Simulation summary

| Compound | Space group | System | Method | Remark | Result |
|---|---|---|---|---|---|
| magnesium aluminate spinel | - | Wᵢ | HSE06 | a lower state may be missing; spin-orbit coupling matters here, and is left out; less sure for a partly filled d or f shell; the host's gap may be too narrow; this method missed its lab check | transition level ε(3+/4+) measured from the VBM 2.71 eV; transition level ε(3+/4+) measured down from the CBM 4.47 eV; transition level ε(2+/3+) measured from the VBM 4.71 eV; transition level ε(2+/3+) measured down from the CBM 2.47 eV; transition level ε(−/0) measured from the VBM 6.40 eV; transition level ε(−/0) measured down from the CBM 0.78 eV |
| Ge₄SeS₃ | P-1, no. 2 | Taᵢ, an ordered alloy | DD-RSH-CAM | a lower state may be missing; spin-orbit coupling matters here, and is left out; less sure for a partly filled d or f shell; a charge may not be stable; this method missed its lab check | transition level ε(3+/4+) measured from the VBM 0.29 eV; transition level ε(3+/4+) measured down from the CBM 1.29 eV |
| isolated germanium adatom on an unsupported 2H-MoSe₂ monolayer | - | - | dielectric-dependent range-separated hybrid r²SCAN | the defect holds the carrier little better than the perfect sheet does; such values missed their lab check | transition level ε(−/0) measured from the VBM 2.45 eV; transition level ε(−/0) measured down from the CBM -0.01 eV; CTL (0/-1) w.r.t. vacuum -3.54 eV |
| alpha-aluminum oxide | R-3c, no. 167 | Ga_Al-Hᵢ pair, net spin 0 μB at charge +1 and 1 μB at charge 0, in a metastable form at charge +1 | r²SCAN | one charge is never the lowest (negative U); this method missed its lab check | transition level ε(0/+) measured from the VBM 4.99 eV; transition level ε(0/+) measured down from the CBM 2.16 eV |
| wurtzite gallium nitride | - | Fe_Ga-V_N pair, net spin 4 μB at charge 0 and 3 μB at charge -1 | r²SCAN | this method missed its lab check | transition level ε(−/0) measured from the VBM 1.70 eV; transition level ε(−/0) measured down from the CBM 0.66 eV |
| ZrSiO4 | I41/amd | Se on O's site | DD-RSH-CAM | - | transition level ε(3+/4+) measured from the VBM 3.11 eV; transition level ε(3+/4+) measured down from the CBM 4.89 eV; transition level ε(0/3+) measured from the VBM 3.12 eV; transition level ε(0/3+) measured down from the CBM 4.88 eV |
| HZO (HfZrO₄) | P-1, no. 2 | Ce_Zr, an ordered alloy | G0W0@r²SCAN + r²SCAN relaxation energies | less sure for a partly filled d or f shell; the host's gap may be too narrow; not converged with the cell's size; not checked against measurements | transition level ε(−/0) measured from the VBM 3.65 eV |
| sphalerite (zinc sulphide) | - | Ag_Zn-V_Zn pair, in its lowest form at each charge | r²SCAN | the pair may not be bound; not checked against measurements | transition level ε(3−/2−) measured from the VBM 1.54 eV; pressure coefficient of ε(-2/-3) − EV 10 meV/GPa; pressure coefficient of EC − ε(-2/-3) 48 meV/GPa |
| Hf-substitutional Fe in freestanding ML 1T-HfSe₂ | - | - | r²SCAN+rVV10 + spin-orbit coupling | a shallow level, mostly set by the cell's size; depends on the cell's size; such values missed their lab check | transition level ε(−/0) measured from the VBM 0.19 eV; transition level ε(−/0) measured down from the CBM 0.60 eV; CTL (0/-1) w.r.t. vacuum -5.53 eV |
| monoclinic hafnia | - | Si_Hf-Liᵢ pair, in its lowest form at each charge | r²SCAN | not checked against measurements | transition level ε(−/+) measured from the VBM 3.82 eV; pressure coefficient of ε(+1/-1) − EV 47 meV/GPa; pressure coefficient of EC − ε(+1/-1) -42 meV/GPa |
| ferroelectric lithium niobate | - | Bi_Li | DD-RSH-CAM | spin-orbit coupling matters here, and is left out | transition level ε(2+/4+) measured from the VBM 2.73 eV; transition level ε(2+/4+) measured down from the CBM 3.47 eV |
| MgZn7Se8 | F-43m | interstitial As, an ordered alloy | HSE06 | a lower state may be missing; the guest may have taken a host atom's site; the host's gap may be too narrow; this method missed its lab check | transition level ε(+/3+) measured from the VBM 0.49 eV; transition level ε(+/3+) measured down from the CBM 2.01 eV |
| Si2N2O | Cmc21 | Sb on Si's site, net spin 1 μB at charge 0 and 0 μB at charge -1 | r²SCAN | this method missed its lab check | transition level ε(−/0) measured from the VBM 2.64 eV; transition level ε(−/0) measured down from the CBM 2.99 eV |
| B1 lead(II) sulfide | - | Sc_Pb | r²SCAN+rVV10 with HSE06 band edges + a hydrogenic model with r²SCAN's band mass | spin-orbit coupling matters here, and is left out; less sure for a partly filled d or f shell; this method missed its lab check | transition level ε(0/+) measured from the VBM 0.80 eV; transition level ε(0/+) measured down from the CBM 0.00 eV |
| luzonite Ga3AlAs4 | P-43m | Hf on Al's site, an ordered alloy | HSE06 | spin-orbit coupling matters here, and is left out; less sure for a partly filled d or f shell; this method missed its lab check | transition level ε(0/+) measured from the VBM 1.40 eV; transition level ε(0/+) measured down from the CBM 0.27 eV |
| wurtzite beryllium oxide | - | Ca_Be | DD-RSH-CAM | the carriers may be the host's own; the host's gap may be too wide | transition level ε(0/+) measured from the VBM 1.62 eV; transition level ε(0/+) measured down from the CBM 10.05 eV; transition level ε(2−/0) measured from the VBM 10.38 eV; transition level ε(2−/0) measured down from the CBM 1.28 eV |
| diamond (carbon) | - | Sn_C-V_C pair, net spin 2 μB at charge 0 and 1 μB at charge -1 | DD-r²SCAN | - | transition level ε(−/0) measured from the VBM 2.41 eV; transition level ε(−/0) measured down from the CBM 3.18 eV |
| OH on S's site in free-standing monolayer SnS (puckered) | - | - | r²SCAN+rVV10 | such values missed their lab check | transition level ε(−/+) measured from the VBM 1.19 eV; transition level ε(−/+) measured down from the CBM 0.68 eV; CTL (+1/-1) w.r.t. vacuum -3.76 eV |
| B-Nb2O5 | C2/c | As on O's site, on the 8f site with 2 Nb neighbours at a mean 1.94 Å | HSE06 | a lower state may be missing; an unsure finite-size correction; the host's gap is unsure; not checked against measurements | transition level ε(5+/7+) measured from the VBM 2.04 eV; transition level ε(5+/7+) measured down from the CBM 2.04 eV |
| rutile GeO2 | P42/mnm | vacancy of O, net spin 0 μB at charge +2 and 1 μB at charge +1 | HSE06 | one charge is never the lowest (negative U) | transition level ε(+/2+) measured from the VBM 2.77 eV; transition level ε(+/2+) measured down from the CBM 1.01 eV |
| Zn₄SeS₃ | P-43m, no. 215 | Pd_Zn, an ordered alloy | G0W0@r²SCAN + r²SCAN relaxation energies | less sure for a partly filled d or f shell; the host's gap may be too narrow; not converged with the cell's size; not checked against measurements | transition level ε(2−/−) measured from the VBM 2.98 eV |
| MgZnSe₂ | P-4m2, no. 115 | Moᵢ, an ordered alloy | HSE06 | a lower state may be missing; less sure for a partly filled d or f shell; a charge may not be stable; the host's gap may be too narrow; this method missed its lab check | transition level ε(−/0) measured from the VBM 2.92 eV; transition level ε(−/0) measured down from the CBM 0.02 eV |
| InAl3P4 | P-43m | F on P's site, an ordered alloy | G0W0@r²SCAN + r²SCAN relaxation energies | the host's gap may be too narrow; not converged with the cell's size; not checked against measurements | transition level ε(0/2+) measured from the VBM 0.99 eV |
| interstitial oxygen in amorphous indium gallium zinc oxide (In:Ga:Zn = 2:1:2) | - | at a site where it rests at charge 0 as a peroxide ion, with O bonded to Ga at 1.88 Å, In at 2.24 Å, and O bonded to In at 2.19 Å, In at 2.24 Å | HSE06 (relaxed in HSE06) | a learned potential made the glass; not checked against measurements, and a related check on crystals missed; one site in one model; includes a lasting rearrangement of the glass | transition level ε(2−/0) measured from the VBM 1.45 eV |